Simulation summary

formula, symmetry, theory, remark, bulk modulus K [GPa]
MnVAs2Br2, "Pm, #6", SevenNet-0 (machine-learned potential), doubtful: it relaxed to a cell whose proportions differ from the given one's by over 8%, 38
CrPdOSe, Pm, PET-OMat-S (machine-learned potential), doubtful: it relaxed to a cell whose proportions differ from the given one's by over 8%, 97